1. Co6Lu3ScTi2 in Cm: PBEsol average distance between Sc and its 14 nearest neighbours 2.885 angstrom, average distance between Lu and its 14 nearest neighbours 2.902 angstrom